Calculated properties

Within HSE06 hybrid DFT, CoCu2Al4 (C2/m) (+3% biaxial strain in the (001) plane) is found to have a mean density of states in a window of roughly ±0.2 eV centred on E<sub>F</sub> of 0.312 states/eV per atom.